First-principles data

Calculations on W on Mg's site in Mg3CdTe4 in P-43m (an ordered alloy) with r²SCAN+rVV10 with HSE06 band edges (remark: a further charge may be stable) yield a highest stable defect charge state of 2 e and a lowest value of q among the stable charge states of -1 e.
With DD-RSH-CAM, we obtain for the Sc_Pb defect in rock-salt lead(II) sulfide (remark: a further charge may be stable; this method missed its lab check) a highest stable defect charge state of 1 e and a lowest value of q among the stable charge states of 0.00 e.
Calculations on Zr on Ga's site in Ga7AlAs8 in F-43m (an ordered alloy, on the 24g site with 4 As neighbours at a mean 2.46 Å) with HSE06 (remark: this method missed its lab check) yield a highest stable defect charge state of 1 e and a lowest value of q among the stable charge states of 0.00 e.
Calculations on the Be_Al defect in Ga3AlP4 in P-43m, no. 215 (chemically ordered alloy) with DD-RSH-CAM (remark: this method missed its lab check) yield a highest stable defect charge state of 0.00 e and a lowest value of q among the stable charge states of -1 e.
Calculations on Si on Al's site in Al2SbAs in P-4m2 (an ordered alloy) with HSE06 (remark: this method missed its lab check) yield a highest stable defect charge state of 1 e and a lowest value of q among the stable charge states of 0.00 e.
Calculations on the Co_Ga defect in luzonite-type Ga3AlAs4 (chemically ordered alloy) with DD-RSH-CAM (remark: a further charge may be stable; this method missed its lab check) yield a highest stable defect charge state of 0.00 e and a lowest value of q among the stable charge states of -1 e.
Calculations on Rh on Mg's site in MgZnO2 in Pmc21 (an ordered alloy) with DD-RSH-CAM (remark: a further charge may be stable) yield a highest stable defect charge state of 3 e and a lowest value of q among the stable charge states of -1 e.
With DD-RSH-CAM, we obtain for the Nb_Al defect in zinc-blende aluminum antimonide (remark: a further charge may be stable; a charge may not be stable) a highest stable defect charge state of 1 e.
With dielectric-dependent range-separated hybrid r²SCAN, we obtain for phosphorus occupying one selenium site in a single layer of 2H-WSe2 in vacuum with both in-plane lattice constants expanded by 4% (remark: a charge is only barely stable) a most positive thermodynamically stable charge of 1 e and a smallest stable q (signed) of -1 e.
With HSE06, we obtain for W on Al's site in GaAl3P4 in P-43m (an ordered alloy) (remark: a charge may not be stable) a highest stable defect charge state of 2 e.
Calculations on the Ir_Zn defect in MgZnSe2 in P-4m2, no. 115 (chemically ordered alloy) with r²SCAN+rVV10 with HSE06 band edges yield a highest stable defect charge state of 2 e and a lowest value of q among the stable charge states of -1 e.
Calculations on W on Sr's site in Aurivillius-phase SrBi2Ta2O9 in Cmc21 with DD-RSH-CAM (remark: a further charge may be stable) yield a highest stable defect charge state of 4 e and a lowest value of q among the stable charge states of 0.00 e.
Calculations on the N_i defect in zinc-blende indium(III) phosphide with r²SCAN+rVV10 with HSE06 band edges (remark: a lower state may be missing; a charge may not be stable) yield a highest stable defect charge state of 2 e.
With r²SCAN+rVV10 with HSE06 band edges, we obtain for Cd on Mo's site in 2H-MoSe2 in P63/mmc a highest stable defect charge state of 1 e and a lowest value of q among the stable charge states of -2 e.
Calculations on the Ag_Sb defect in rhombohedral antimony(III) telluride with HSE06 (remark: a further charge may be stable; this method missed its lab check) yield a highest stable defect charge state of 0.00 e and a lowest value of q among the stable charge states of -2 e.
With DD-RSH-CAM, we obtain for the Au_i defect in HZO in Cmmm, no. 65 (remark: a further charge may be stable; a lower state may be missing; the carriers may be the host's own; this method missed its lab check) a highest stable defect charge state of 5 e and a lowest value of q among the stable charge states of -1 e.